First-principles data

crystal & symmetry & case & method & result \\
\hline
ZrCuGeAs & P4/nmm & Ni_Cu, on 1 of 8 sublattice sites & r2SCAN & DOS within ~0.4 eV of EF 0.201 states/eV per atom \\
Mn4CuO8 & C2/m & - & PBEsol & DOS within ~0.4 eV of EF 0.436 states/eV per atom; spin polarisation in the vicinity of the Fermi level -87.30 %; largest local magnetic moment (spin contribution) 2.399 μ_B \\
YFeIrSi2(1 0 0) slab & I-4m2 & 6.0 Å thin film & HSE06 & DOS within ~0.2 eV of EF 0.328 states/eV per atom; largest local magnetic moment (spin contribution) 2.957 μ_B \\
Y6C2N(0 1 0) slab & C2/m & 7.1 Å thin film & r2SCAN & avg. NN distance rNN 2.274 Å; slab thickness d between the centres of the outermost atoms 5.470 Å; shortest nearest-neighbor distance 2.211 Å \\
ZrOsFeSn & P-43m & - & PET-OMat-S (machine-learned potential) & enthalpy of formation -0.2 eV atom⁻¹ \\
Ti2GaN & - & (11-20) film, about 9 Å thick (on the ordered crystal's own axes) & LDA & E_vac − EF 3.0 eV \\
LaPd4B & P6/mmm & - & r2SCAN & DOS within ~0.4 eV of EF 0.366 states/eV per atom \\
ordered Mg0.25Zn0.75Se0.5Te0.5 & Cm & P_Te (next to 2 Mg and 2 Zn), 8.33% P doping & r2SCAN & calculated largest energy gap near the Fermi level 0.992 eV; calculated gap between the highest occupied and lowest unoccupied levels 0.000 eV \\